r2SCAN meta-GGA run on calcium silicon nitride(110) surface (I-42d), 9.2 Å thick finished: ionization potential (IP) = 4.57 eV
AM05 run on Ca5Hg3 intermetallic (Fmmm), In on the Hg site (9-fold site), sublattice concentration 1/12 finished: DOS within ~0.4 eV of EF = 0.870 states/eV per atom
SOGGA11 run on scandium nickel germanide ScNi6Ge4 (P-6m2), Ga on the Ge site (9-fold site), sublattice concentration 1/12 finished: DOS within ~0.4 eV of EF = 0.515 states/eV per atom
MACE-MPA-0 (machine-learned potential) run on Pt4Ni5PdCu2 (I4mm) finished: bulk modulus B = 200 GPa
MS1 run on manganese copper nitride MnCu3N (Pm-3m) (remark: doubtful: it includes the strain energy of another functional's geometry) finished: mixing energy relative to Cu4N and Mn4N in the Pm-3m structure = 166.1 meV per atom
HSE06 hybrid DFT run on Cu2CdGeS3Te (Cm), (010) surface, 15.8 Å film finished: ionization potential (IP) = 6.12 eV
optB88-vdW run on titanium aluminum nitride TiAlN2 (I-42d) finished: DOS within ~0.4 eV of EF = 0.560 states/eV per atom
r2SCAN meta-GGA run on V2Pd intermetallic (P4/nmm), (100) surface plane, 5.9 Å thick (remark: doubtful) finished: average nearest-neighbor distance ⟨dNN⟩ = 2.529 Å, z_max − z_min of the slab's atomic positions = 4.510 Å, minimum interatomic distance = 2.488 Å
r²SCAN+rVV10 run on Ir4Ni5 intermetallic (I4/mmm), neutral Ir vacancy defect, supercell of 27 atoms, under nickel-rich conditions finished: formation enthalpy = 2.22 eV
DFT (PBEsol) run on Ru4Pt3 intermetallic (I4/mmm), neutral Pt on the Ru site (site 2 of 2), supercell of 35 atoms finished: DOS within ~0.4 eV of EF = 0.907 states/eV per atom
r2SCAN meta-GGA run on EuGa4 intermetallic (I4/mmm), neutral native Ga interstitial, supercell of 25 atoms (remark: doubtful) finished: DOS within ~0.4 eV of EF = 0.581 states/eV per atom
PBE0 run on monoclinic lanthanum tantalate finished: theoretical largest spacing between adjacent energy levels near the Fermi level = 5.864 eV, theoretical highest occupied to lowest unoccupied eigenvalue gap = 5.864 eV
HSE06 hybrid DFT run on Ba2TiRuO6 (P4/mmm), neutral Ru-on-Ti antisite, 40-atom cell, from the pure elements (remark: doubtful: it includes the strain energy of another functional's geometry) finished: formation enthalpy = 6.71 eV
PBEsol+SOC run on DyHg intermetallic (Pm-3m) finished: magnetic moment = 2.26 μB per atom
HSE06 hybrid DFT run on MgCo4Ga3 intermetallic (R-3m) finished: DOS within ~0.2 eV of EF = 0.179 states/eV per atom
DFT (PBEsol) run on Sr4Ni8GaSiGe2 (Pm) finished: DOS within ~0.4 eV of EF = 0.473 states/eV per atom, mixing energy relative to Sr2Ni4GaGe and Sr2Ni4SiGe in the P21/m structure = -0.539 meV per atom
DFT (PBEsol) run on TaSn2 intermetallic (P6_222), (0001) surface plane, 9.8 Å thick finished: DOS within ~0.2 eV of EF = 1.022 states/eV per atom
DFT (PBEsol) run on BaSrAu4 intermetallic, film, in (100) orientation,, ~7 Å slab cut parallel to {11-20} of the hexagonal parent structure, with Ni occupying the outermost Au sites finished: average nearest-neighbor distance ⟨dNN⟩ = 2.677 Å, thickness t measured between outermost atomic centres = 4.587 Å, nearest-neighbor distance between a substituted site and the rest of the film = 2.631 Å
revTPSS run on potassium thallium vanadium selenide K2TlVSe4 (I-42m) (remark: doubtful: it includes the strain energy of another functional's geometry) finished: formation energy per atom = -0.88 eV atom⁻¹
HSE06 hybrid DFT run on strontium magnesium oxide SrMg5O6 (C2/m) finished: theoretical Eg = 5.65 eV
DFT (PBEsol) run on NiGa2Al intermetallic (P2_1/m), neutral Al vacancy defect, vs. pure elements, 24 atoms/cell finished: formation enthalpy = 1.14 eV
DFT (PBEsol) run on titanium molybdenum ruthenium nitride Ti3Mo4RuN8 (Cm), neutral N vacancy defect (site 3 of 8), supercell of 32 atoms finished: DOS within ~0.4 eV of EF = 0.420 states/eV per atom
DFT (PBEsol) run on Ag2CuSn intermetallic (Pm), Au on the Cu site (next to 6 Ag, 2 Cu and 4 Sn), 12.5% Au substitution (remark: doubtful) finished: DOS within ~0.4 eV of EF = 0.286 states/eV per atom
HSE12s run on Fe4Pt2Pd3 intermetallic (C2/m), (001) surface plane, 15.3 Å thick finished: magnetic moment = 1.72 μB per atom